Computed values

At the HSE06 level, Tc on Al's site in α-Al2O3 (space group R-3c) (charge -1, spin 1/2, about C3 symmetry, nucleus: O with 3 Al at 1.79 to 1.92 Å and 1 Tc at 2.07 Å, 2.07 Å from the atom with the most spin, mean of 3 alike) shows an oxygen-17 hyperfine interaction tensor eigenvalue closest to zero of 0.66 MHz, a ¹⁷O A-tensor eigenvalue of intermediate magnitude of 1.66 MHz, a ¹⁷O HFC principal value Aii (greatest in magnitude) of -8.93 MHz and a core spin-polarisation contribution to A_iso(¹⁷O) of 1.46 MHz. At the HSE06 level, F on O's site next to Hf on Y's site in cubic Y2O3 (space group Ia-3) (charge -2, spin 1, on the Y site with 6 O at a mean 2.28 Å, about C1 symmetry, nucleus: O with 4 Y at 2.21 to 2.32 Å, 2.23 Å from the atom with the most spin) shows an oxygen-17 hyperfine interaction tensor eigenvalue closest to zero of -6.03 MHz, a ¹⁷O A-tensor eigenvalue of intermediate magnitude of -6.43 MHz, a ¹⁷O HFC principal value Aii (greatest in magnitude) of -11.8 MHz and a core spin-polarisation contribution to A_iso(¹⁷O) of 1.19 MHz.